silicon-rich hydrogenated amorphous silicon nitride (SiN:H) with 13% H (modelled as Si52N56H16), reaction Si-H + HBr → Si-Br + H2 of one molecule with one Si-H bond, at one 1.48 Å bond picked as typical, with the attacked Si bonded to 1 H, 2 N and 1 Si, and the leaving H to 1 Si, at the transition state | r2SCAN+rVV10 (remark: the glass is a bond-switching model; the highest of 3 saddles; a higher saddle may lie on the way) | distance between the attacked Si and the leaving H: 3.01 Å | interatomic distance from the attacked Si center to the Br of the reacting molecule: 2.25 Å | distance between the attacking molecule's bromine and the transferring hydrogen: 2.26 Å | H–H distance between the leaving and transferred atoms: 0.76 Å